Computed values

W(110), with half a layer of O in threefold hollows (2×1), C atom (in C2H6N; bonded to 3 H and N; one of 2 alike) of the adsorbed product of the step SiMe3(NMe2) → SiMe3* + NMe2*, coverage 0.88 per nm² / RPBE ΔSCF on r2SCAN+rVV10 geometries (remark: not checked against measurements; the product may have lower forms) / core-level C 1s binding-energy shift (relative to C bonded to 3 H and N in gaseous SiMe3(NMe2), after adding the adsorbate-free surface's work function) -1.00 eV
bare Ir(111), C atom (bonded to O and Co; one of 2 alike) of intact adsorbed dicobalt hexacarbonyl tert-butylacetylene, coverage 0.63 per nm² / r2SCAN ΔSCF on r2SCAN+rVV10 geometries (remark: not checked against measurements; partly dissociated, with a bond stretched by over 18%; at best metastable, as a reacted form is lower) / core-level C 1s binding-energy shift (relative to C bonded to O and Co in gaseous CCTBA, a mean over 6 such atoms, after adding the adsorbate-free surface's work function) -1.90 eV / initial-state part of the C 1s shift (relative to C bonded to O and Co in gaseous CCTBA, a mean over 6 such atoms, after adding the adsorbate-free surface's work function) 0.33 eV / final-state (screening) part of the C 1s shift (relative to C bonded to O and Co in gaseous CCTBA, a mean over 6 such atoms, after adding the adsorbate-free surface's work function) -2.23 eV
(101) surface of α-cristobalite SiO2 with a single-silanol density of 4.9 nm⁻², C atom (bonded to 2 H, O and C; one of 4 alike) of intact adsorbed Ti(OEt)4, surface coverage 0.61 nm⁻² / HSE06 ΔSCF on r2SCAN+rVV10 geometries (remark: not checked against measurements) / core-level C 1s binding-energy shift (relative to C bonded to 2 H, O and C in gaseous Ti(OEt)4) -0.39 eV
fluorinated (-111) facet of m-HfO2 (θ_F = 18.3 nm⁻²), C atom (bonded to 3 H and C; C-C 1.54 Å; one of 2 alike) of intact adsorbed AlEt3, surface coverage 0.76 nm⁻² / r2SCAN ΔSCF on r2SCAN+rVV10 geometries (remark: not checked against measurements; the surface is metastable, as it has a lower form; partly dissociated, with a bond stretched by over 18%; a bond of the surface opens) / ΔEB(C 1s) relative to C bound to 3 H and C in the free Al(C2H5)3 molecule -0.04 eV / ΔEIS(C 1s) vs. C bonded to 3 H and C in gaseous AlEt3 0.85 eV / carbon 1s shift, final-state (screening) part, relative to C bonded to 3 H and C in gaseous triethylaluminum -0.89 eV